r2SCAN+rVV10 predicts that C12H12CdCl2N2 (space group C2/c) has an elastic constant (C11) of 22.1 GPa, an elastic constant (C12) of 8.3 GPa, an elastic constant (C13) of 13.4 GPa, an elastic constant (C22) of 37.3 GPa, an elastic constant (C23) of 9.4 GPa and an elastic constant (C33) of 21.1 GPa.